First-principles data

r2SCAN run on Ca2ScAsO6 (P21/c) finished: static k value = 19.3
HSE06 run on Ga2GeO5 (C2/m) finished: theoretical energy band gap = 3.82 eV
r2SCAN run on MgPd2In (Fm-3m) finished: 300 K resistivity of 8-nm-wide square nanowires calculated with the r²SCAN functional = 16.9 uOhm cm
linear response in PBEsol run on ordered LiGe0.5Si0.5 (P4/mmm) finished: electron-phonon coupling constant λ = 0.61
r²SCAN, of the electrons alone, at long wavelengths run on Li2BaGeSe4 (I-42m) finished: refractive index = 2.276, birefringence Δn = 0.003
r2SCAN run on MgHgCd (Pnma) finished: magnetization M = 0.00 μB per atom
PBEsol run on MgAg2Sb (Cmcm) finished: magnetization M = 0.00 μB per atom
PBEsol run on NiAs2 (Fm-3m), wavelength: 633, thickness: 10 finished: mean absorption cross section per unit volume of a small sphere in water at wavelengths from 700 to 1350 nm = 3.7 μm² per μm³, imaginary part of the interband dielectric function averaged over 800–2500 nm = 59.6
r2SCAN run on NaMgCoH6 (F-43m) finished: theoretical energy band gap = 2.77 eV
r²SCAN+rVV10 run on BaAgSb (P63/mmc) finished: lowest optical phonon frequency = 58 cm⁻¹, highest phonon frequency at Γ with the non-analytical term correction = 159 cm⁻¹, vibrational frequency of barium moving in phase with its own copies = 83 cm⁻¹
r2SCAN run on Zr5Si3C (P63/mcm) finished: density ρ = 5.89 g cm⁻³, signed distance to the hull of all other phases (positive above) = 27 meV/atom, cohesion energy = 6.49 eV atom⁻¹, total DOS at the Fermi energy = 0.57 per eV per atom
DD-r²SCANH with spin-orbit coupling run on BaNbVO6 (Pc) finished: theoretical energy band gap = 4.58 eV
PBEsol run on ScHfN2 (R-3m), wavelength: 633, thickness: 10 finished: minimum plasma energy over polarizations = 6.79 eV, middle principal plasma frequency normalised by the highest = 1, transparency bandwidth above the lowest plasmon energy = 0.23 eV, R(633 nm) = 87 %, plasmonic quality factor −ε_1/ε_2 at 633 nm = 5.49, L* = 76
r2SCAN run on Tl2ZnGeO4 (I-4) finished: density ρ = 7.88 g cm⁻³, signed distance to the hull of all other phases (positive above) = 38 meV/atom, cohesion energy = 3.99 eV atom⁻¹
r2SCAN run on LuAc2GaO6 (Fm-3m) finished: ε_inf = 4.52, lowest zone-center optical phonon frequency = -204 cm⁻¹, highest phonon frequency at Γ with the non-analytical term correction = 779 cm⁻¹
HSE06+D3 run on Zn2SeIBr (P42mc) finished: magnetization M = 0.00 μB per atom
HSE06 run on InGeSe (R-3m) finished: theoretical smallest direct band-gap energy E_g,dir = 0.75 eV
r²SCAN+rVV10 run on K2RhC6Sb2 (P-3m1) finished: density ρ = 4.17 g cm⁻³, signed distance to the hull of all other phases (positive above) = 44 meV/atom, cohesion energy = 5.62 eV atom⁻¹, total DOS at the Fermi energy = 0.33 per eV per atom
r²SCAN+rVV10 run on PdAsP (Cc) finished: density ρ = 6.48 g cm⁻³, signed distance to the hull of all other phases (positive above) = 38 meV/atom, cohesion energy = 4.07 eV atom⁻¹
r2SCAN run on ZrS (zirconium monosulfide) (P4/nmm) finished: density ρ = 5.68 g cm⁻³, signed distance to the hull of all other phases (positive above) = 197 meV/atom, cohesion energy = 5.99 eV atom⁻¹, total DOS at the Fermi energy = 0.67 per eV per atom
r2SCAN run on K3LuV2O8 (P-3m1) (remark: without LO-TO splitting) finished: highest-frequency Γ mode without LO–TO splitting = 967 cm⁻¹
r²SCAN+rVV10 run on TlSnF3 (Amm2) finished: magnetization M = 0.00 μB per atom
r²SCAN+rVV10 run on Tl2Cu2SiS4 (Ibam) finished: atomic volume = 20.7 Å³/atom
r2SCAN run on AuCu3-type MgPd3 finished: magnetization M = 0.00 μB per atom